Calculated properties

Formula; Case; Method; Remark; C_Q(¹⁷O) [MHz]
a-InGaZnO4 cooled at a rate of 3 × 10¹² K/s; "O atom (bonded to 2 In and 1 Ga; 2.93 Å from the defect) at interstitial H (charge -1; as H on metal; nearest metals Ga at 1.7 Å, Zn at 1.9 Å, Ga at 2.4 Å, Ga at 2.6 Å and Ga at 3.2 Å)"; HSE06 on r2SCAN geometries; "such values missed their lab check; a learned potential made the glass; usually not the lowest form at this charge"; 5.16